* rutile iridium dioxide (100) surface, 6.7 Å slab: PBEsol (remark: doubtful: the cells may differ in a second way, such as a distortion that only some of them made, so their differences needn't come from the stated change) DOS near E<sub>F</sub> (about ±0.2 eV) 0.779 states/eV per atom
* NbW<sub>2</sub>Mo (010) surface (space group Immm), 6.7 Å slab: r2SCAN DOS near E<sub>F</sub> (about ±0.2 eV) 0.943 states/eV per atom
* Pd5Au (space group Cmmm): PBEsol DOS near E<sub>F</sub> (about ±0.2 eV) 1.783 states/eV per atom, Hill shear modulus 50.40 GPa, Young's modulus (Voigt–Reuss–Hill average) 139.4 GPa, Hill-averaged Poisson ratio 0.383, polycrystalline P-wave velocity 4.441 km s⁻¹, v<sub>t</sub> (polycrystal) 1.932 km s⁻¹
* Au<sub>4</sub>Zn (10-11) surface (space group R-3m), 10.0 Å slab: r²SCAN+SOC DOS near E<sub>F</sub> (about ±0.2 eV) 0.311 states/eV per atom
* Zr3Rh2PdAl3 (space group P-62m), (10-10) surface, 6.2 Å film: PBEsol DOS near E<sub>F</sub> (about ±0.2 eV) 0.982 states/eV per atom
* Zr2Pt2Ga (space group C2/c): PBEsol DOS near E<sub>F</sub> (about ±0.2 eV) 0.768 states/eV per atom
* V5Cr4 (space group I4/mmm): PBEsol DOS near E<sub>F</sub> (about ±0.2 eV) 0.955 states/eV per atom, Hill shear modulus 55.10 GPa, Young's modulus (Voigt–Reuss–Hill average) 153.2 GPa, elastic constant C<sub>11</sub> 384.6 GPa, elastic constant C<sub>12</sub> 162.3 GPa, elastic constant C<sub>13</sub> 147.8 GPa
* HfV<sub>3</sub>C<sub>4</sub> (11-20) surface (space group R-3m), 4.5 Å slab: r²SCAN+SOC DOS near E<sub>F</sub> (about ±0.2 eV) 0.519 states/eV per atom